Simulation summary

Q: What does PBEsol (partly with r²SCAN force constants) + T-matrix and Boltzmann transport give for interstitial Cl in wurtzite AlN (space group P63mc) (charge +1, no free-carrier scattering, averaged over directions) (remark: the same calculation in r2SCAN missed its lab check on dopants that give free carriers; the defect's scattering is probably a little low)?
A: The threshold defect concentration (lowering the lattice thermal conductivity at 300 K by 10%) is 4.1e+18 cm⁻³ and the threshold defect concentration (lowering the lattice thermal conductivity at 300 K by 50%) is 5.8e+19 cm⁻³.

Q: What does r2SCAN give for a Zn atom (bonded to 5 O; to 4 O without the defect; 2.59 Å from the defect) at interstitial H (charge -1; as a hydroxyl; nearest metals Zn at 2.6 Å, Ga at 2.6 Å, In at 2.8 Å, Ga at 2.9 Å and Zn at 3.3 Å) in amorphous 3:2:1 indium-gallium-zinc oxide (remark: not checked against measurements; a learned potential made the glass; metals trap two of the electrons, and in HSE06 such forms are almost never as stable as charge +1; includes a lasting rearrangement of the glass; without the cell's charged background, about 0.2 eV higher per unit of positive charge; with the core hole its sign may differ)?
A: The initial-state Zn 1s binding-energy shift (relative to its element's mean in the defect-free film) is -0.11 eV and the initial-state Zn 1s binding-energy shift (relative to the same atom without the defect) is -0.20 eV.

Task: estimate the r²SCAN + Boltzmann transport with a constant mean free path result for bcc K (at the r2SCAN equilibrium geometry) (remark: not checked against measurements).
Answer: transverse orbital magnetoresistance Δρ/ρ (averaged over three axes, with field times mean free path at 100 T nm) 0.00 %, transverse orbital magnetoresistance Δρ/ρ (averaged over three axes, with field times mean free path at 1000 T nm) 0.001 %, longitudinal orbital magnetoresistance Δρ/ρ (averaged over three axes, with field times mean free path at 100 T nm) 0.00 % and longitudinal orbital magnetoresistance Δρ/ρ (averaged over three axes, with field times mean free path at 1000 T nm) 0.00 %

Q: What does RPBE-D3//r²SCAN+rVV10 give for atomic N adsorbed on Si0.5Ge0.5(100)-(2×1), with one Cl on each dimer atom (θ = 0.82 nm⁻²) (remark: not checked against measurements; one random arrangement of the alloy; a bond of the surface opens)?
A: The adsorption energy (negative if bound) is -4.54 eV and the adsorption energy (against half a free N2 molecule) is 0.52 eV.